First-principles data

1. PdAu$_{3}$Cu$_{2}$Sn$_{8}$ [Pm, no. 6]: r2SCAN+D3(BJ)-ATM (remark: doubtful: it includes the strain energy of another functional's geometry) energy relative to the composition-weighted average of Pd$_{2}$CuSn$_{4}$ and Au$_{2}$CuSn$_{4}$ in their R$\bar{3}$m forms -2.665 meV atom⁻¹